Computed values

a freestanding anatase-phase (I41/amd) TiO2 nanosheet with (100) faces and 8 cation layers (2×1 cell, with 4 H2O taken up on each face per 72 Å² cell) was studied in LDA on r2SCAN+rVV10 geometries (remark: not checked against measurements; these methods wrongly put other TiO2 phases below rutile), where its formation energy from bulk rutile (P42/mnm) and free H2O molecules at 0 K equals -106.2 meV per cation and its bulk energy difference ΔE (parent crystal minus P42/mnm rutile) equals -35.8 meV per cation.
a free-standing HfO2 slab (parent phase: polar orthorhombic Pca21, orientation: (110), cation layers: 8) (polar axis c, with 1 H2O taken up on each face per 36 Å² cell) was studied in r2SCAN+rVV10 (remark: not checked against measurements), where its surface excess stress parallel to the cell edge of length 5.04 Å (positive values indicate tension) equals -1.88 N/m, its surface stress component perpendicular to the 5.04 Å axis (positive in tension) equals 0.88 N/m and its absolute in-plane shear surface stress parallel to the 5.04 Å cell edge equals 0.01 N/m.
the dissociation of CHBr into CBr and H in the gas phase was studied in PBE0-D3(BJ)//ωB97X-D3(BJ) (remark: not checked against measurements; a ground state's spin is unsure), where its BDE at 0 K equals 3.29 eV.
the gas-phase ion-pair formation e⁻ + SbO → Sb⁺ + O⁻ + e⁻ was studied in PBE0-D3(BJ)//ωB97X-D3(BJ) (remark: not checked against measurements; an atom's spin-orbit lowering may be too small), where its reaction threshold energy from thermochemistry at 0 K equals 11.38 eV.